Calculated properties

triclinic Tc2PdPtO8 (P-1, No. 2) by vdW-DF3-opt1 (remark: doubtful: it includes the strain energy of another functional's geometry) => energy of mixing from TcPdO4 and TcPtO4 in the P21/c structure -2.399 meV/atom